DFT results

Compound & Symmetry & Method & Calculated lowest direct band-to-band transition energy minus band gap in DD-RSH-CAM [eV] \\
\hline
ZnCd4Te5 & I-4, no. 82 & DD-RSH-CAM with spin-orbit coupling & 0.00 \\
ZrCs2O3 & Cmcm, no. 63 & DD-RSH-CAM with spin-orbit coupling & 0.00 \\
Ag2SrSe2 & P-3m1, no. 164 & DD-RSH-CAM with spin-orbit coupling & 0.00 \\
CIF3 & Cmce & DD-RSH-CAM with spin-orbit coupling & 0.15 \\
Zn2SiS4 & I-42m, no. 121 & DD-RSH-CAM with spin-orbit coupling & 0.28 \\
InKTe2 & I4/mcm, no. 140 & DD-RSH-CAM with spin-orbit coupling & 0.37 \\
Ag3AsSe4 & Pmn21 & DD-RSH-CAM with spin-orbit coupling & 0.02 \\
KTl(CN)4 & I41/a & DD-RSH-CAM with spin-orbit coupling & 0.00 \\
Hf5K4O12 & P-3m1, no. 164 & DD-RSH-CAM with spin-orbit coupling & 0.00 \\
Ti3Mg2O8 & P6_3mc, no. 186 & DD-RSH-CAM & 0.15 \\
Bi2GeO5 & Cmc21 & DD-RSH-CAM with spin-orbit coupling & 0.08 \\
AlCu2BSe4 & I-4, no. 82 & DD-RSH-CAM with spin-orbit coupling & 0.00 \\
K2AgTaS4 & Fddd & DD-RSH-CAM with spin-orbit coupling & 0.00 \\
K2GeTe3O12 & R-3m, no. 166 & DD-RSH-CAM with spin-orbit coupling & 0.25 \\
Zn8Y2Ba2O13 & Cm, no. 8 & DD-RSH-CAM with spin-orbit coupling & 0.00 \\
AlInN2 & Pna2_1, no. 33 & DD-RSH-CAM with spin-orbit coupling & 0.00 \\
BiAsSe3 & Pnma, no. 62 & DD-RSH-CAM with spin-orbit coupling & 0.15 \\
LaBi3Ti3O12 & Pc & DD-RSH-CAM with spin-orbit coupling & 0.27 \\
Hf2RbSb3O12 & R-3c, no. 167 & DD-RSH-CAM with spin-orbit coupling & 0.00 \\
SnCdK2O4 & P2/c, no. 13 & DD-RSH-CAM with spin-orbit coupling & 0.15 \\
Nb2Se9 & P-1, no. 2 & DD-RSH-CAM with spin-orbit coupling & 0.05 \\
Ga2Cu2Se3S & C2, no. 5 & DD-RSH-CAM with spin-orbit coupling & 0.00 \\
Na3Sr2TaO6 & C2/m & DD-RSH-CAM with spin-orbit coupling & 0.00 \\
Zn2CdMgS4 & Pc, no. 7 & DD-RSH-CAM with spin-orbit coupling & 0.00 \\